Calculated properties

Formula & Symmetry & Case & Functional & Remark & Result \\
\hline
cubic LiCu$_3$ & No. 221 & - & vdW-DF2 & - & DOS near E$_F$ (about ±0.2 eV) 0.359 states/eV per atom \\
tetragonal LaAuGa$_6$ & No. 123 & at 5 GPa & r2SCAN+SOC & - & DOS near E$_F$ (about ±0.2 eV) 0.241 states/eV per atom \\
Lu2Zn2Al4SiGe & Amm2 & - & rev-vdW-DF2 & doubtful: the cell isn't fully relaxed & DOS near E$_F$ (about ±0.2 eV) 0.470 states/eV per atom \\
orthorhombic TiNbGaAl & No. 47 & biaxially strained by -2% in the (100) plane & HSE06 hybrid DFT & doubtful: the k-mesh, or the interpolation on it, may be too coarse & DOS near E$_F$ (about ±0.2 eV) 0.376 states/eV per atom \\
hexagonal VAuGa & No. 189 & with the lattice vectors of VIrGa & HSE06 hybrid DFT & - & DOS near E$_F$ (about ±0.2 eV) 0.275 states/eV per atom; near-E$_F$ spin polarization 55.85 %; maximum local spin moment 2.349 μB \\
rhombohedral Ru$_2$CoAl$_4$ & No. 166 & uniaxial strain ∥ [11-20]: -1% & r2SCAN+SOC & - & DOS near E$_F$ (about ±0.2 eV) 0.489 states/eV per atom \\
rhombohedral Co$_3$PtSi$_4$ & No. 146 & - & HSEsol & - & DOS near E$_F$ (about ±0.2 eV) 0.319 states/eV per atom \\
trigonal CaCoPtO$_6$ & No. 149 & with the lattice vectors of CaIrPtO$_6$ & DFT (PBEsol) & - & DOS near E$_F$ (about ±0.2 eV) 0.581 states/eV per atom; near-E$_F$ spin polarization -46.89 % \\
cubic MgZnGe & No. 216 & - & LDA (VWN) & - & DOS near E$_F$ (about ±0.2 eV) 0.186 states/eV per atom; mean magnitude of the group velocity on the Fermi surface 8.617 10⁵ m/s \\
rhombohedral Ga$_4$BAs$_3$Sb$_2$ & No. 160 & with the lattice vectors of Al$_4$BAs$_3$Sb$_2$ & HSE06 hybrid DFT & - & DOS near E$_F$ (about ±0.2 eV) 0.037 states/eV per atom \\
tetragonal HfNb$_2$N & No. 129 & +3% equibiaxial strain in (001), other strain components zero & OFR2 & doubtful: the average over energy may be far from the value at the Fermi level itself, and can even change the other way & DOS near E$_F$ (about ±0.2 eV) 0.726 states/eV per atom \\
Ca2Pd2Cu & Immm & - & HSE06 hybrid DFT & - & DOS near E$_F$ (about ±0.2 eV) 0.267 states/eV per atom \\